{"formula": "tetragonal hafnia", "case": "+2.4% uniaxial strain along [001], other dimensions held", "experiment": "unstrained HfO2 (monoclinic, P21/c): band gap = 5.8 eV", "xc": "DFT (PBEsol)", "theoretical VBM–CBM gap [eV]": 4.66}
{"formula": "Sb2FeGaO6", "sg": "R3", "case": "-3% biaxial strain in the (0001) plane", "xc": "HSE06 hybrid DFT", "theoretical VBM–CBM gap [eV]": 2.66}